Simulation summary

crystal  space group  system  method  remark  result
NaBaAgVSe₄  I-4, No. 82  -  PET-OMat-S (machine-learned potential)  without LO-TO splitting  top zone-centre optical mode 312 cm-1
β-zirconium monosilicide  -  (010) biaxial strain, ε = +2%  r2SCAN  without LO-TO splitting  top zone-centre optical mode 367 cm-1
Hf₂RuN₃  Immm, No. 71  -  r2SCAN  -  mean atomic volume 11 A^3/atom
Hf₃ZrO₈  I-42m, No. 121  -  HSE06+BSE  -  n(589 nm) with excitonic effects 2.250